| Crystal | Space group | Functional | Result |
|---|---|---|---|
| MnNbF₆ | P-1 | r2SCAN+U | maximum sphere-projected spin moment 4.25 Bohr magnetons |
| GdTb(PO4)2 | I-4m2 | r2SCAN | net magnetisation (Tb-4f moments not included) 7 μB per formula unit; magnetization μ0M (Tb-4f moments not included) 0.56 T |
| Y₂MgGeO₆ | R-3 | r2SCAN | average volume per atom 10.9 Å³ per atom |
| RbSm₂CuS₄ | Cmcm | r2SCAN | band center ε_3p − E_VBM of occupied S states -2.80 eV |
| Cs₂HfO₃ | Cmcm | r2SCAN shifted to the HSE06 gap | index of refraction for a-polarized light (589 nm) 1.82; index of refraction along b at a wavelength of 589 nm 1.87; n (E ∥ c, λ = 589 nm) 1.84 |
| Ti3P-type Ta₃Si | - | r2SCAN | n(Ta 5d) per atom summed over filled states 4.1; Ta 5d-band center vs. EF (occupied states) -2.24 eV; n(Si 3p) per atom summed over filled states 3.0; Si 3p-band center vs. EF (occupied states) -3.87 eV |
| LaZnGa2 | Pnma | r2SCAN | n(Ga 4s) per atom summed over filled states 1.1; Ga 4s-band center vs. EF (occupied states) -6.54 eV; n(Ga 4p) per atom summed over filled states 2.5; Ga 4p-band center vs. EF (occupied states) -2.49 eV |
| Zr₃Bi | I-4 | r2SCAN | Fermi-level DOS including spin-orbit effects 0.58 per eV per atom |
| LaGdCl₃ | C2/m | r2SCAN+rVV10 | hole effective mass along b 2.4 mₑ; m* of holes at 4° from the a-axis 5.5 mₑ; hole effective mass at 4° from the normal to the ab plane 22 mₑ |
| La₂Rh₄AgSn₃ | P-4m2 | r2SCAN | average Bader volume of La 22.4 Å3; average Bader volume of Rh 22.0 Å3; average Bader volume of Ag 19.3 Å3; average Bader volume of Sn 20.8 Å3 |
| Ag₂AlSbTe₄ | I-4 | r2SCAN+rVV10 shifted to the HSE06 gap | n⊥c (λ = 589 nm) 3.11; n (E ∥ c, λ = 589 nm) 3.89 |
| Ni₆PtSb | Fm-3m | r2SCAN | E_form -0.08 eV/atom |
| NbP₂S₆ | P1 | r2SCAN+rVV10 | me* 1.80 mₑ |
| Ca6In2O | Fm-3m | r2SCAN | real relative permittivity (n² − k²) at 633 nm -3.7; ε2 at 633 nm 18 |
| Y₂Pt₂Si | C2/c | r2SCAN | spectral reflectance R(λ) at 450 nm 41 %; spectral reflectance R(λ) at 550 nm 49 %; spectral reflectance R(λ) at 633 nm 52 %; spectral reflectance R(λ) at 650 nm 53 % |
| SrAu₂Zn₃ | P6/mmm | r2SCAN | D(EF) 0.41 per eV per atom |